* Mg3Y3PdCuAl (P3): BEEF-vdW density of states within about 0.4 eV of the Fermi level 0.747 states/eV per atom